Calculated properties

reaction Ru(acac)2(CO)₂* → Ru(acac)2(CO)* + CO* on Ru(0001) precovered with 7.5 O per nm², 1.59 nm² cell, acac: acetylacetonate | harmonic transition-state theory on r2SCAN+rVV10//rev-vdW-DF2 (remark: the same calculation in rev-vdW-DF2 missed its lab check on clean surfaces' barriers; may be too fast, as any rise to the separated fragments isn't counted) | log₁₀ of the forward rate constant kf (s⁻¹) at 200 °C: 8.3 | log₁₀ of the forward rate constant kf (s⁻¹) at 300 °C: 9.1 | log₁₀ of the forward rate constant kf (s⁻¹) at 400 °C: 9.6
surface-fluorinated monoclinic HfO₂(1̄11) (F coverage: 18.3 atoms/nm²), ligand transfer F* + SiH4 → H* + SiH3F, which hands H to a top Hf atom (originally bonded to 5 F and 3 O), 1.31 nm^2 surface supercell | RPBE//r2SCAN+rVV10 (remark: r2SCAN+rVV10 missed its lab check on barriers; the starting site has a lower form; the surface is metastable, as it has a lower form) | energy barrier from the adsorbed state: 1.11 eV | transition-state energy vs. reactants at infinite separation: 1.46 eV | reverse barrier from the adsorbed products: 0.04 eV
α-cristobalite SiO2(101) with 4.9 single silanols per nm², band of the antisymmetric Si-O stretch of O bonded to two Si (one mode per cell) at the reacting site after the step O-SiMe3* + SiH2(NEt2)2 → O-SiH2(NEt2)* + SiMe3(NEt2) (earlier: SiMe3(NMe2) binds at O-H and loses NMe2 as HNMe2), 1.6 nm² cell | PBEsol (remark: the product may have lower forms) | avg. bond length (stretching bonds): 1.627 Å
fluorinated (110) surface of rutile SnO₂ bearing 9.3 F atoms per nm², reaction Sn* + 4 F* + PMe3(g) → Sn vacancy + SnF4(PMe3)(g) at a top Sn atom (originally bonded to 5 O and 1 F), 1.29 nm^2 surface supercell | rev-vdW-DF2//r2SCAN+rVV10 (remark: not checked against measurements; sensitive to the slab's thickness) | overall energy of reaction per atom etched: 3.27 eV
amorphous In-Zn-O with In:Zn = 2:1, O atom (bonded to 3 In and 1 Zn; to 2 In and 2 Zn without the defect; 2.66 Å from the defect) at an O vacancy (charge +2; the missing O was bonded to 3 In; nearest metals In at 2.0 Å, In at 2.0 Å, In at 2.2 Å, In at 3.4 Å and In at 3.4 Å) | HSE06 on r2SCAN geometries (remark: such values missed their lab check; a learned potential made the glass) | NQCC C_Q for ¹⁷O: -3.35 MHz
clean Cu(100), N atom (in FN; bonded to F, and to 4 Cu of the surface) of reacted NF3 (split into FN (on Cu) and 2 × F (on Cu)), adsorption density 0.99 nm⁻² | RPBE ΔSCF on r2SCAN+rVV10 geometries (remark: not checked against measurements; other products may be lower) | EB(N 1s) + Φ(adsorbate-free surface) − EB(N 1s of N bonded to 3 F in gas-phase NF₃): -11.16 eV
Si₃H₈ surface species on the silicon termination of C54-TiSi₂(111) with C₆H₆ preadsorbed at an areal density of 1.7 nm⁻², cell cross-section 1.82 nm^2 | rev-vdW-DF2 (remark: a pose with a barely broken bond is lower; an adsorbed state may be short-lived; it may split as it lands) | adsorbate net charge from Bader charge analysis: -0.09 e | Δφ on adsorption: -0.03 eV | maximum harmonic vibrational wavenumber of the adsorbate: 2150 1/cm
monoclinic HfO2(010) between W(110) electrodes, O atom (bonded to 4 Hf at 2.12 to 2.29 Å; 4.0 Å from the defect's centre; 4.1 Å into the monoclinic HfO2(010) from the electrode's outer plane) at N on O's site (1.5 Å outside the electrode's outer plane) in a stack | LAK ΔSCF on r2SCAN geometries (remark: atoms' shifts narrowly missed their lab check; one small model of the interface; atoms move off their sites; the shift's zero is unsure by a few tenths of an eV) | O 1s CLS vs. the average BE 3–5.5 Å from the metal in defect-free m-HfO₂(010): 0.48 eV
GaAl₃P₄ (space group P4̄3m, #215), H substituting for P (HP), ordered alloy, chemical potentials referenced to the elemental phases | r2SCAN with HSE06 band edges (remark: not checked against measurements) | defect formation energy at mid-gap: 3.75 eV | most stable charge state with the Fermi level at midgap: 0.00 e
aluminum nitride, vacancy–Be defect pair (VN–BeAl), charge +1, spin 1/2, about Cs symmetry, nucleus: Al with 4 N at 1.88 to 1.91 Å, 3.0 Å from the atom with the most spin, mean of 2 alike | r2SCAN on HSE06 geometries (remark: the isotropic part lacks core polarization) | isotropic hyperfine parameter a for ²⁷Al: 10.9 MHz | b(²⁷Al) = (A∥ − A_iso)/2: 0.91 MHz
reaction Ni(dmap)2* → Ni(dmap)* + dmap* on Ni/Si-terminated NiSi(111) precovered with 10.4 O per nm², 1.54 nm² cell, dmap: 1-dimethylamino-2-propoxide | optB88-vdW//rev-vdW-DF2 (remark: the same calculation in rev-vdW-DF2 missed its lab check on clean surfaces' barriers; the layer has a lower arrangement that the search missed; the barrier may be far too high, as the path may not begin at the reactant's lowest pose; the surface itself rearranges; counts from the reactant's rearranged layer; the top may be too high, as its layer is in a higher form than the reactant's; may include a further rebuilding of the surface; a lower path may have been missed; any barrier to entering the layer is left out) | transition-state energy relative to the gas-phase reactant: -2.10 eV
Ta(NH₂)(HI)I₄/ε-TaN(101̄1) (N-terminated surface) | rev-vdW-DF2 (remark: some starts fell apart, so it may be short-lived) | length of the Ta–N bond in the adsorbed state: 1.95 Å
Co substituting for Mo at the (114)[1-10] symmetric tilt grain boundary in C11b MoSi2, most stable site, one solute atom per 0.81 nm² | r²SCAN | distance between the cobalt solute and its closest silicon neighbor: 2.29 Å | distance between the cobalt solute and its closest molybdenum neighbor: 2.99 Å | q_Bader of the Co solute: -0.48 e | Hirshfeld spin moment of the Co solute: 0.00 Bohr magnetons | Voronoi atomic volume of segregated Co: 12.8 Å³
elementary step SiHCl₃* → SiHCl₂* + Cl* on the Si-terminated (101̄2) surface of NbSi₂ at a preadsorbed Si coverage of 13.7 nm⁻², cell cross-section 1.53 nm^2 | harmonic transition-state theory on r2SCAN+rVV10//rev-vdW-DF2 (remark: the same calculation in rev-vdW-DF2 missed its lab check on clean surfaces' barriers; the surface itself rearranges; the layer has a lower arrangement that the search missed) | log10 kb (s⁻¹ per site, unit coverages) at 300 °C: -5.2
ZrCl4 adsorbed on Si(111), with one OH on each top Si atom, coverage 0.87 per nm², reacted: split into ZrCl3 (on O) and Cl (unbound), 1 Zr-Cl bond opened | r2SCAN+rVV10 (remark: not checked against measurements; an idealized termination; other products may be lower) | ΔE_ads, reactive, from the gas phase (exothermic < 0): -1.54 eV
short-circuited metal-ferroelectric-metal capacitor with (001)-oriented Pca21 Hf₀.₅Zr₀.₅O₂ and NbN(110) electrodes, 8-cation-layer ordered-alloy film, NaCl-type NbN coherently strained to it, single domain, atomically abrupt interfaces, cubic fluorite as the polarization reference | RPBE on r2SCAN+rVV10 geometries (remark: not checked against measurements) | out-of-plane E-field in the film (negative if depolarizing): -8.1 MV/cm
NH₃(a) → NH₂(a) + H(a) on Rh(111) precovered with 1.3 hexafluoroacetylacetonato ligands/nm², 1.57 nm² cell, hfac: hexafluoroacetylacetonate | r2SCAN+rVV10//rev-vdW-DF2 (remark: the same calculation in rev-vdW-DF2 missed its lab check on clean surfaces' barriers; the slab's lower magnetic state isn't used) | energy barrier for the surface reaction from the adsorbed initial state: 1.78 eV | reverse reaction barrier with respect to separately adsorbed products: 1.39 eV
Si-B bond breaking in the B-doped Si model anion SiF₃-BH₃⁻ by OH⁻ in aqueous solution, 3 extra explicit H2O, [etchant] = 1 M, associative pathway | LC-ωPBE-D3(BJ)/SMD//B3LYP-D4 (remark: this method missed its lab check; continuum solvation is poor at so high a charge) | Gibbs free energy of the third intermediate (adduct) relative to the separated reactants at 25 °C: 3.8 kJ/mol | product-complex free energy at 25 °C, referenced to the free reactants: -100.2 kJ/mol
interstitially incorporated Pd in amorphous Si₃N₄, total cell charge +1, mean over cells of the lowest-energy site | r²SCAN (remark: a learned potential made the glass; the guest binds to a flaw of the glass in some cells) | Bader charge of Pd: 0.37 e | N↑ − N↓: 1 Bohr magnetons
cubic SrTiO₃ (Pm-3m) doped with Ce on 12.5% of the Ti sites (2.1×10²¹ cm⁻³), neutral dopants in a periodic supercell, undoped r2SCAN lattice parameters, without SOC | LAK on r2SCAN geometries (remark: the same calculation in HSE06 missed its lab check; forms that distort the whole host were lower; other states lie between the host-like edges) | calculated doping-induced band gap change between the host-like band edges: 0.168 eV
thermal ALD of CoSi₂ on Si-terminated CoSi₂(111) using Co(CO)₃(NO), SiHCl₃ and H₂ in sequence, doses: 10 Pa for 2 s then 100 Pa for 10 s then 100 Pa for 10 s, with 5 s purges | a mean-field microkinetic model on r2SCAN+rVV10//rev-vdW-DF2 (worse than guessing on published processes) (remark: this model missed its lab check; the model has no sink for the precursor's carbon, so any that stays limits growth; some by-products' volatility is assumed; saturation is unsure, as dense layers rebuild the surface; self-limited growth, with solid Si3N4 favoured) | net growth per cycle (GPC) of Co at 400 °C: 0.49 atoms/nm² | net growth per cycle (GPC) of Si at 400 °C: 0.93 atoms/nm²
baddeleyite (zirconia), Co substituting for Zr (CoZr), charge +1, spin 2, about C1 symmetry, nucleus: O with 1 Co at 2.08 Å and 3 Zr at 2.11 to 2.23 Å, 2.08 Å from the atom with the most spin | r2SCAN on HSE06 geometries (remark: a lower, rearranged state exists; the ground state is unsure; in a test radical the isotropic part was over 25% off the all-electron value) | ¹⁷O Fermi contact term: -16.6 MHz | anisotropic ¹⁷O hyperfine coupling constant b (A∥ = a + 2b): -4.47 MHz
interstitial H near the interface of SiO2 on Si(001), 0.5 Å into the Si from interface 1, bonded to 2 Si at charge +1, bonded to 1 Si at charge -1 | HSE06 (remark: one site in one model; shallow levels aren't counted; its depth differs with its charge) | thermodynamically stable charge state with the Fermi level at the Si valence band maximum: 1 e | q(EF = EC), Si: -1 e
cubic scandium oxide, vacancy–Zr defect pair (VO–ZrSc), charge-state-specific ground-state geometry | r²SCAN (remark: not checked against measurements) | (0/-) CTL above the VBM: 4.43 eV | pressure coefficient of the (0/-1) charge transition level with respect to the valence band edge: 12 meV/GPa | d[EC − ε(0/-1)]/dP: -4 meV/GPa